Calculations on Nb6Cr2Sn (Imm2) (ε_biax = +3% in the (001) plane) with PBEsol yield a density of states within about 0.2 eV of the Fermi energy of 1.090 states/eV per atom, a strain energy of 22.91 meV atom⁻¹ and a direction-averaged in-plane stress σip (positive for tension) of 7.432 GPa.

With HSE06, we obtain for KNi2Te2 (I4/mmm) (remark: doubtful: it relaxed to a cell whose proportions differ from the given one's by over 8%) a density of states within about 0.2 eV of the Fermi energy of 0.583 states/eV per atom.

Calculations on Ru5RhPt2 (P3m1) ([11-20] axis strained by +2.25%, remaining dimensions unchanged) with mBEEF yield a density of states within about 0.2 eV of the Fermi energy of 1.024 states/eV per atom.

Calculations on ZrRuSi (P-62m) with LDA yield a density of states within about 0.2 eV of the Fermi energy of 0.475 states/eV per atom.